DFT results

DFT-r2SCAN gives CaHfPd2 (space group P4/mmm, No. 123) a mean Bader basin volume (Ca) of 14.4 Å³, a mean Bader basin volume (Hf) of 13.8 Å³ and a mean Bader basin volume (Pd) of 26.4 Å³.
r²SCAN+rVV10 predicts that AuSnSe2 (space group R-3m, No. 166) has a daylight through a 10 nm film of 52 %, a width of hyperbolic range of 0.11 eV and a mean interband ε2 from 800 to 2500 nm of 0.13.